DFT results

AlRh4Zn3 (space group Im-3m) by DFT-PBEsol -> shear modulus 96 GPa, E-modulus 249 GPa
Be9N2O6 (space group P6_3/mmc) by DFT-PBEsol -> shear modulus 160 GPa, E-modulus 384 GPa
BaKNbO6Ti (space group Pm) by DFT-r2SCAN -> shear modulus 44 GPa, E-modulus 118 GPa
GaGe2Sn2 (space group I-4) by r2SCAN+rVV10 -> shear modulus 20 GPa, E-modulus 53 GPa
AuBe4Cu3 (space group R3) by DFT-r2SCAN -> shear modulus 33 GPa, E-modulus 94 GPa
B3NiW3 (space group Cmcm) by DFT-r2SCAN -> shear modulus 215 GPa, E-modulus 535 GPa
CaVO3 (space group P21/c) by r2SCAN+U -> shear modulus 106 GPa, E-modulus 269 GPa
BiLa3O7 (space group Cmcm) by DFT-r2SCAN -> shear modulus 62 GPa, E-modulus 159 GPa
SrRhAl3Si3 (space group Pmm2) by DFT-r2SCAN -> shear modulus 50 GPa, E-modulus 128 GPa
AsNaS2Sc2 (space group R3m) by DFT-r2SCAN -> shear modulus 32 GPa, E-modulus 82 GPa
B4Mn3W (space group Amm2) by DFT-r2SCAN -> shear modulus 189 GPa, E-modulus 444 GPa
LiNiO2 (space group I-4m2) by r2SCAN+U -> shear modulus 90 GPa, E-modulus 223 GPa
AsLuSbSc (space group R3m) by r2SCAN+rVV10 -> shear modulus 51 GPa, E-modulus 127 GPa
Nb6SbSi (space group F4_132) by DFT-r2SCAN -> shear modulus 83 GPa, E-modulus 216 GPa
BaCaHgSb2 (space group Cmc21) by r2SCAN+rVV10 -> shear modulus 17 GPa, E-modulus 44 GPa
Al2Ge4O11 (space group P-1) by r2SCAN+D4 -> shear modulus 35 GPa, E-modulus 86 GPa
Ge3Mo5 (space group I4/mcm) by DFT-r2SCAN -> shear modulus 106 GPa, E-modulus 276 GPa
As3Hf2 (space group P4/nmm) by DFT-r2SCAN -> shear modulus 64 GPa, E-modulus 156 GPa
LaAuPb (space group P63mc) by DFT-r2SCAN -> shear modulus 34 GPa, E-modulus 87 GPa
TaW5 (space group Cmmm) by DFT-r2SCAN -> shear modulus 142 GPa, E-modulus 367 GPa
Cu3Pd2 (space group I4/mmm) by DFT-r2SCAN -> shear modulus 45 GPa, E-modulus 125 GPa
WNiB (space group Cmcm) by DFT-PBEsol -> shear modulus 157 GPa, E-modulus 403 GPa
RbBa3Ca12Nb16O48 (space group Pmmm) by DFT-r2SCAN -> shear modulus 88 GPa, E-modulus 227 GPa
SrGa2P2 (space group P2/m) by DFT-r2SCAN -> shear modulus 47 GPa, E-modulus 114 GPa